Computed values

* wurtzite AlN with Be on 25% of the cation sites and Si on 25% of the cation sites, stress-free, one quasi-random Al24Be12Si12N48 cell: r2SCAN+rVV10 V per cation 18.81 Å3, c/a axial ratio 1.609, mean wurtzite internal parameter u 0.3791